(101̄1)-oriented B1 Fe4 Tm1 surface in P6/mmm, hexagonal, terminated by a half layer of Tm over Fe / r²SCAN / γ_surf: 2.34 J/m²
(112)-oriented tetragonal Heusler Rh₂FeSb surface, terminated by Rh₂FeSb over Rh₂FeSb / r²SCAN / γ_surf: 1.10 J/m²
(001)-oriented Au1 Cu1 Se4 surface in P2₁/m, monoclinic, terminated by Se over Cu / r²SCAN / γ_surf: 0.25 J/m²
(010)-oriented B13 C2 Li1 surface in Imma, orthorhombic, terminated by a half layer of LiB over B / r²SCAN / γ_surf: 2.40 J/m²
ZrMn6Sn6 in P6/mmm, (10-11) surface, ending in 2 Sn over 3 Mn / r²SCAN / γ_surf: 0.96 J/m²
(102)-oriented Eu5 H1 Sn3 surface in I4/mcm, tetragonal, terminated by Eu over Sn / r²SCAN / γ_surf: 0.72 J/m²
orthorhombic CsPbBr3 in Pnma, (010) surface, ending in half a plane of Pb over Br / r2SCAN+rVV10 / γ_surf: 0.31 J/m²
BaUO₄ (barium monouranate) in Pbcm, orthorhombic, (102) surface, terminated by O over O and 2 O / r²SCAN / γ_surf: 0.74 J/m²
Ba3Al3P5 in R-3c, (0001) surface, ending in 3 Ba over 3 P / r2SCAN+rVV10 / γ_surf: 0.83 J/m²
In4GeS4 in Pa-3, (100) surface, ending in In over In and 2 S / r²SCAN / γ_surf: 0.60 J/m²
(110)-oriented spinel ZnSc₂S₄ surface, terminated by a half layer of ScS₂ over ZnScS₂ / r²SCAN / γ_surf: 0.95 J/m²
(001)-oriented orthorhombic lanthanum indium oxide surface in Pnma, orthorhombic, terminated by 2 O over O / r²SCAN / γ_surf: 1.27 J/m²
(041)-oriented Ni1 S5 Ta1 surface in Cmcm, orthorhombic, terminated by S over a half layer of Ni and S / r2SCAN+rVV10 / γ_surf: 0.36 J/m²
(102)-oriented Ag2 Cd1 S4 Sn1 surface in I4̄2m, tetragonal, terminated by Ag2 Cd1 S4 Sn1 over Ag2 Cd1 S4 Sn1 / r2SCAN+rVV10 / γ_surf: 0.59 J/m²
(001)-oriented Cu1 F2 O3 W1 surface in P2₁/m, monoclinic, terminated by a half layer of Cu over 2 F / r²SCAN / γ_surf: 0.75 J/m²
DyRh3B2 in P6/mmm, (0001) surface, ending in half a plane of DyB2 over 3 Rh / r²SCAN / γ_surf: 2.30 J/m²
Cr₂S₃ (chromic sulfide) in P3̄1c, trigonal, (101̄0) surface, terminated by Cr₃S₄ over Cr₂S₄ / r²SCAN / γ_surf: 1.28 J/m²
BaCu₂SnS₄ (barium copper tin sulfide) in P3₁21, trigonal, (101̄1) surface, terminated by a half layer of Ba over S / r²SCAN / γ_surf: 0.58 J/m²
Li2Nd2Si3 in Cmcm, (001) surface, ending in Li over Si / r²SCAN / γ_surf: 1.05 J/m²
(001)-oriented Hf1 O8 Sr1 V2 surface in C2/m, monoclinic, terminated by a half layer of Sr over O / r²SCAN / γ_surf: 0.65 J/m²
(001)-oriented Ba2 F6 Zn1 surface in Cmce, orthorhombic, terminated by a half layer of F over F / r²SCAN / γ_surf: 0.60 J/m²
(210)-oriented Nb1 P1 Zr1 surface in Pnma, orthorhombic, terminated by P over Zr / r²SCAN / γ_surf: 2.00 J/m²
(101̄)-oriented ordered InTe₀.₇₅Se₀.₂₅ surface in P2/c, monoclinic, terminated by In₄Te₃Se over In₄Te₃Se / r2SCAN+rVV10 / γ_surf: 0.33 J/m²
RbMnCl3·2H2O in P-1, (021) surface, ending in ClH over RbMnClH2O2 / r2SCAN+U / γ_surf: 0.16 J/m²